## ZnCdHg2S4 in No. 6, 1 + 1 superlattice
PW91 results
enthalpy of formation: -0.54 eV atom⁻¹

## BaSrZr2O6 in P4/mmm
PBE results
remark: doubtful: it includes the strain energy of another functional's geometry
enthalpy of formation: -3.27 eV atom⁻¹

## HfTiTaNbN4 in No. 3, 2 + 2 superlattice
r²SCAN results
enthalpy of formation: -1.56 eV atom⁻¹

## InAlGaN2Sb in No. 8, 1 + 1 superlattice
PBEsol results
enthalpy of formation: -0.38 eV atom⁻¹

## paraelectric LiNbO3 in R-3c
PW91 results
remark: doubtful: it includes the strain energy of another functional's geometry
enthalpy of formation: -2.54 eV atom⁻¹
lab value: LiNbO3 (hexagonal, R3c): formation enthalpy = -1365.2 kJ/mol (298 K)

## ZrTiBr2, isolated sheet
PBE+D3(BJ) results
enthalpy of formation: -0.93 eV atom⁻¹

## HfZrV2Re2 in No. 51, 2 + 2 superlattice
BLYP results
enthalpy of formation: -0.42 eV atom⁻¹

## ScGaAl2O6 in No. 8, 1 + 1 superlattice
MACE-MPA-0 (machine-learned potential) results
enthalpy of formation: -2.98 eV atom⁻¹